{"formula": "GaZr2", "sg": "P63/mmc", "case": "O in an interstitial position (O_i)", "xc": "r2SCAN", "remark": "in a cell of 18 atoms", "O binding energy (one added atom) [eV]": 4.29, "relaxation volume of one O interstitial [Å3]": 19.7}
{"formula": "TiSi", "sg": "Cmcm", "case": "interstitial O", "xc": "r2SCAN", "O binding energy (one added atom) [eV]": 1.46, "relaxation volume of one O interstitial [Å3]": 8.0, "change in total magnetic moment of the cell on adding one O atom [μB]": 0.00}